Simulation summary

crystal & space group & system & functional & remark & result \\
\hline
reaction of Nb(CH3O)2Cl3 with CH3OH to form Nb(CH3O)3Cl2 and HCl in the gas phase & - & - & ωB97M-V//ωB97X-D3(BJ) & - & Eckart κ(T) for the highest transition state at T = 100 °C 1; Eckart κ(T) for the highest transition state at T = 200 °C 1; Eckart κ(T) for the highest transition state at T = 300 °C 1; Eckart κ(T) for the highest transition state at T = 400 °C 1 \\
amorphous InGaZnO_x (In/Ga/Zn molar ratio 2/3/1) & - & O atom (bonded to 2 In and 1 Ga; 3.11 Å from the defect) at interstitial H (charge -1; as H on metal; nearest metals Zn at 1.7 Å, Zn at 2.0 Å, In at 2.4 Å, In at 2.8 Å and Ga at 3.6 Å) & r2SCAN & such values missed their lab check; a learned potential made the glass; usually not the lowest form at this charge; includes a lasting rearrangement of the glass & ¹⁷O quadrupole coupling constant (C_Q) 5.72 MHz; EFG asymmetry parameter η 0.36 \\
a-InGaZnO4 (cooling rate 3 K/ps) & - & Ga atom (bonded to 5 O; to 6 O without the defect; 2.33 Å from the defect) at an O vacancy with one H 2.1 Å away (charge -1; as H on metal; the missing O was bonded to 2 In, 1 Ga and 1 Zn; the metals nearest to the vacant site are In at 1.3 Å, In at 2.1 Å, Ga at 2.3 Å, Zn at 2.7 Å and Ga at 3.4 Å) & r2SCAN & not checked against measurements; a learned potential made the glass; metals trap two of the electrons, and in HSE06 such forms are almost never as stable as charge +1; without the cell's charged background, about 0.2 eV higher per unit of positive charge; with the core hole its sign may differ & initial-state Ga 1s core-level binding energy shift relative to the Ga average in the defect-free film 0.51 eV; change in the atom's initial-state Ga 1s binding energy on introducing the defect 0.41 eV \\
amorphous oxide of In and Zn in the atomic ratio 1:3 & - & Zn atom (bonded to 4 O; 3.18 Å from the defect) at interstitial H (charge +1; as a hydroxyl; nearest metals Zn at 2.3 Å, Zn at 2.5 Å, In at 2.6 Å, In at 2.9 Å and Zn at 2.9 Å) & r2SCAN & not checked against measurements; a learned potential made the glass; includes a lasting rearrangement of the glass; without the cell's charged background, about 0.2 eV higher per unit of positive charge; with the core hole its sign may differ & initial-state Zn 1s core-level binding energy shift relative to the Zn average in the defect-free film -0.09 eV; change in the atom's initial-state Zn 1s binding energy on introducing the defect 0.07 eV \\
the reaction Hf(CH3O)(MeCp)2(CH3)(g) + SiH4(g) → HfSi(s) + 2 cyclo[C(CH2)CHCHCHCH](g) + HCHO(g) + 3 H2(g) + CH4(g) & - & - & RPBE//rev-vdW-DF2 & this method missed its lab check, putting depositions too far uphill & ΔE_elec of reaction 3.99 eV; Gibbs free energy of reaction at 200 °C and 1 bar partial pressure of each gas 0.30 eV; Gibbs free energy of reaction at 300 °C and 1 bar partial pressure of each gas -0.36 eV; Gibbs free energy of reaction at 400 °C and 1 bar partial pressure of each gas -1.03 eV \\
rutile TiO2 with 2 Ti replaced by La and 1 by W in a supercell of 16 formula units & - & energetically most favorable arrangement found, no external stress, P1 space group, axes of the rutile parent cell with a ≤ b, single-domain fixed-cell response at 0 K & PBEsol & the same calculation in r2SCAN+rVV10 missed its lab check; the rutile cell is partly reconstructed; the rutile cell can't hold a distortion that may lower it; the cell is polar, so this may be a frozen ferroelectric's response; undoped rutile TiO2 comes out much too soft & differential permittivity along a averaged over fields from −1 to +1 MV/cm 57.2; field-induced polarization along a at 1 MV/cm (stiffer sense) 4.94 μC cm⁻²; energy-storage density W at E = 1 MV/cm (E ∥ a, stiffer sense) 2.46 J/cm³; electric-field-induced polarisation at 1 MV/cm along the softer of the ±a directions 5.02 μC cm⁻²; a-axis stored energy density U at 1 MV/cm for the softer polarity 2.51 J/cm³ \\
rhombohedral LaAlO$_{3}$ & - & substitutional bismuth on the aluminum site, net spin 0 μB at charge +2 and 1 μB at charge +1 & HISS & one charge is never the lowest (negative U); such barriers missed their lab check, and real ones can be far lower & electron capture barrier E_b (classical, CCD, initial charge state q = +2) 0.10 eV; Marcus barrier height for electron trapping at the defect with charge +2 0.13 eV; classical thermal barrier for hole capture from the 1D configuration-coordinate model, starting charge state +1 1.21 eV; Marcus barrier for hole capture in charge state +1 0.84 eV \\
ZrC & Fm-3m & in tension along [100], other stresses relaxed & r2SCAN & past the first instability in r2SCAN & shortest Zr–C bond length at peak stress among bonds present in the unstrained crystal 2.3 Å; largest separation of initially neighbouring zirconium and carbon atoms at the highest stress reached 2.83 Å \\
cubic yttrium oxide & #206 & nearest-neighbor H_{i}–Si_{Y} pair, charge +1, spin 1/2, on the Y site with 6 O at a mean 2.28 Å, about C1 symmetry, nucleus: O with 3 Y at 2.20 Å, 2.9 Å from the atom with the most spin & r2SCAN on HSE06 geometries & this charge is never the stable one & ¹⁷O quadrupole coupling constant 0.74 MHz; local spin population from Voronoi analysis 0.034 electrons \\
magnesium oxide & - & nearest-neighbor V_{Mg}–Al_{Mg} pair, charge -1, atom: O with 1 Al at 1.90 Å and 4 Mg at 2.00 to 2.20 Å, 1.9 Å from the defect & PBEsol ΔSCF on r2SCAN geometries & such values missed their lab check & O 1s core-level shift (CLS) referenced to the ideal bulk crystal -0.55 eV \\
fluorinated (110)-oriented rutile SnO2 with a surface fluorine concentration of 9.3 atoms nm⁻² & - & ligand transfer F* + AlCl2(CH3) → Cl* + AlFCl(CH3), which hands Cl to a top Sn atom (originally bonded to 5 O and 1 F), in-plane supercell area: 1.29 nm2 & r2SCAN+rVV10 & sensitive to the slab's thickness & interatomic Cl-Sn distance in the activated complex (bond made by the reaction) 2.41 Å; interatomic Al-F distance in the activated complex (bond made by the reaction) 2.22 Å; aluminum-chlorine distance in the transition-state geometry, for the bond that breaks 2.50 Å; fluorine-tin distance in the transition-state geometry, for the bond that breaks 1.97 Å; lower limit of the imaginary vibrational frequency at the transition state 58 1/cm \\
amorphous oxide of In and Zn in the atomic ratio 1:5 & - & Zn atom (bonded to 4 O; to 5 O without the defect; 2.47 Å from the defect) at interstitial H (charge -1; as a hydroxyl; nearest metals Zn at 2.3 Å, Zn at 2.3 Å, Zn at 2.5 Å, Zn at 2.5 Å and In at 2.6 Å) & LAK on r2SCAN geometries & such values missed their lab check; a learned potential made the glass; it may ionize in a larger cell; metals trap two of the electrons, and in HSE06 such forms are almost never as stable as charge +1 & nuclear quadrupole coupling constant C_Q of ⁶⁷Zn -25.1 MHz \\
β-silicon nitride & - & nearest-neighbor Hf_{Si}–Ge_{Si} pair, charge -1, spin 1/2, about C1 symmetry, nucleus: Si with 4 N at 1.72 to 1.74 Å, 4.61 Å from the atom with the most spin & DD-PBE0 on HSE06 geometries & this charge is never the stable one; the isotropic part lacks core polarization & ²⁹Si isotropic hyperfine coupling constant -65.9 MHz; anisotropic ²⁹Si hyperfine constant b (A∥ = a + 2b) -3.79 MHz \\
AlCl2F on Al-terminated NiAl(100) & - & - & rev-vdW-DF2 & this method missed its lab check on binding energies & ΔG of adsorption at 200 °C and a pressure of 10 Pa, harmonic adsorbate model -1.44 eV; ΔG of adsorption at 300 °C and a pressure of 10 Pa, harmonic adsorbate model -1.18 eV; ΔG of adsorption at 400 °C and a pressure of 10 Pa, harmonic adsorbate model -0.92 eV \\
a-SiO2 on a-InGaZnO4 (model 2) & - & added Cl atom (bonded to 2 Zn at 2.22 to 2.33 Å and 1 In at 2.61 Å; 0.7 Å into the amorphous InGaZnO4 from the interface) at an O vacancy with added 2 Cl (charge 0; 1.9 Å into the amorphous InGaZnO4 from the interface) in a stack & r2SCAN ΔSCF on HSE06 geometries & atoms' shifts narrowly missed their lab check; one small model of the interface; includes a wider rearrangement of the stack & Cl 2p3/2 core-level binding energy referenced to the a-InGaZnO4 VBM (calibrated against one experimental line) 198.32 eV \\
ML GaS atop polar ML CuGaP2Se6 & - & √3×√3 on 1×1, rotated 30°, polar layer strained to match, dipole switched from pointing away from GaS to pointing toward it & HSE06-D3(BJ) on r2SCAN+rVV10 geometries & not checked against measurements; probably too large, from the D3 term & ΔE -2.37 meV Å⁻² \\
the reaction SiI2OH* → SiIOH* + I* on Si-terminated Mo5Si3(110) & - & - & r2SCAN+rVV10//rev-vdW-DF2 & not checked against measurements & energy change of the surface reaction, each species adsorbed on its own -0.91 eV \\
the gas-phase oxidative addition Co(CH2CHCH2)(CO)2 + HI → CoH(CH2CHCH2)I(CO)2 & - & - & PW6B95-D3(BJ)//ωB97X-D3(BJ) & the same calculation in ωB97M-V missed its lab check on activation energies & TS enthalpy at 298 K relative to separated reactants (singlet pathway, step 2 of 2) -6.2 kJ mol⁻¹ \\
the aqueous cleavage of the Si-N bond of SiF3-N(SiH3)2 (a cluster model of silicon nitride) by acetic acid & - & 3 further explicit waters, etchant at 1 mol/L, associative path & ωB97M-V/SMD//B3LYP-D4 & this method missed its lab check & electronic energy of the fourth transition state relative to the separated reactants (Si-O forms and 3 H transfers) -35.0 kJ/mol; relative electronic energy of intermediate 4 (adduct, separated reactants = 0) -75.5 kJ mol⁻¹; electronic energy of the fifth transition state relative to the separated reactants (Si-N breaks and H transfer) -39.4 kJ/mol; electronic energy of the product complex relative to the isolated reactants -69.9 kJ mol⁻¹ \\
all-amorphous Al2O3-on-InGaZnO4 stack & - & In atom (bonded to 5 O at 2.04 to 2.43 Å; 3.5 Å from the defect's centre; 0.5 Å into the amorphous InGaZnO4 from the interface) at an O vacancy with added S (charge +6; 0.9 Å into the amorphous InGaZnO4 from the interface) in a stack & PBEsol ΔSCF on HSE06 geometries & atoms' shifts narrowly missed their lab check; one small model of the interface; includes a wider rearrangement of the stack; an unsure alignment; atoms move off their sites; a final state kept from drawing electrons into an empty level & In 3d BE shift vs. the same atom without the defect 0.55 eV; In 3d core-level shift in the initial-state approximation, with respect to the same atom in the absence of the defect 0.60 eV; In 3d chemical shift due to final-state effects, relative to the same atom in the defect-free system -0.05 eV \\
zinc-blende GeSi & #216 & point defect Ir_{Ge}, ordered structure, neutral charge state with 1 unpaired electron & HSE06 (partly with r2SCAN force constants) + T-matrix and Boltzmann transport & the same calculation in r2SCAN missed its lab check; leaves out scattering by the defect's spin or reorientation; from a small supercell, whose images affect the defect strongly; the real, disordered material conducts heat much less well & defect concentration giving Δκ_L/κ_L,0 = −10% at 300 K 5.7e+17 cm⁻³; defect concentration giving Δκ_L/κ_L,0 = −50% at 300 K 1.4e+19 cm⁻³ \\
amorphous oxide of In and Ga in the atomic ratio 3:1 & - & In atom (bonded to 6 O; 3.80 Å from the defect) at an O vacancy with one H 2.3 Å away (charge -1; as H on metal; the missing O was bonded to 3 In; the metals nearest to the vacant site are In at 1.3 Å, In at 2.0 Å, In at 2.5 Å, In at 3.7 Å and In at 3.8 Å) & LAK on r2SCAN geometries & such values missed their lab check, which had only other elements; a learned potential made the glass; the structure isn't a minimum in HSE06; it may ionize in a larger cell; metals trap two of the electrons, and in HSE06 such forms are almost never as stable as charge +1 & ¹¹⁵In C_Q 158 MHz \\
clean Re(0001) & - & ordered monolayer of the carboxylic acid C5H10O2 (R-COOH → RCOO* + ½ H2, R = butyl), grafting density 5.08 molecules/nm², 1 per simulation cell & rev-vdW-DF2 & not checked against measurements & per-molecule reaction energy ΔE_r (from the uncoated surface and gaseous reactant, ΔE_r < 0 favorable) -1.74 eV; monolayer formation energy per unit area from the uncoated surface and the gas (negative if favourable) -8.8 eV/nm²; work function of the surface without the monolayer 5.26 eV \\
ruthenium aluminide & #221 & vacancy-assisted Hf migration, initial configuration Hf on Ru site plus V(Ru), ground-state pair has Hf shifted to the Al site & r2SCAN & not checked against measurements; the host rearranges differently round the pair and the lone vacancy & solute–vacancy binding enthalpy at 0 K (positive when the pair is bound) 0.52 eV \\